Simulation summary

formula; space group; case; method; remark; result
tetragonal K2Ba2BiSb (potassium barium bismuth antimonide); P-4m2; biaxially strained by -0.75% in the (100) plane; r²SCAN; without LO-TO splitting; top optical phonon 129 cm-1
hexagonal Ti4PdInC2 (titanium palladium indium carbide); P-6m2; -; SCAN; -; volume 13.9 Å³/atom
tetragonal NbNiGe (niobium nickel germanide); P4/nmm; -; HSE; doubtful: it includes the strain energy of another functional's geometry; energy of formation -0.52 eV/atom
MoAlC; P4/nmm; on the lattice of NbAlC; GGA-PBEsol; -; "density of states within about 0.2 eV of the Fermi level 0.500 states/eV per atom; Drude plasma energy (mean over directions) 6.002 eV; Drude plasma energy (in the basal plane) 7.160 eV; Drude plasma energy (along c) 2.352 eV; resistivity times mean free path, ρλ (mean over directions) 8.931 10⁻¹⁶ Ω m²; resistivity times mean free path, ρλ (in the basal plane) 6.386 10⁻¹⁶ Ω m²"
orthorhombic tin disulfide (SnS2); Pna21; -; PET-MAD-S 1.6 (machine-learned potential); -; volume 27.9 Å³/atom
hexagonal Y-Ru-Al-Sn compound Y3RuAl3Sn2; P-62m; -; GGA-PBEsol; -; "density of states within about 0.2 eV of the Fermi level 0.401 states/eV per atom; shear modulus (Hill average) 57.66 GPa; Young's modulus (Hill average) 141.6 GPa; elastic constant C11 138.7 GPa; elastic constant C12 48.71 GPa; elastic constant C13 60.89 GPa"
trigonal ZrSb2O6F2; P-3m1; -; M06; -; calculated smallest direct gap 4.928 eV
Ga6BAs7; R3m; -; PET-MAD-S 1.6 (machine-learned potential); without LO-TO splitting; top optical phonon 621 cm-1